Compound; System; Method; Remark; Magnitude of the difference between its faces' vacuum levels [eV]
isolated slab with 8 metal-atom layers built from bulk P42/nmc HfO2 in the (112) orientation; orientation given for a 3.6 × 3.6 × 5.2 Å bulk cell, each surface carrying 2 adsorbed H2O per 36 Å²; r²SCAN on r²SCAN+rVV10 geometries; "not checked against measurements; it may have no barrier to the lower form; sensitive to the arrangement of H; only metastable"; 0.02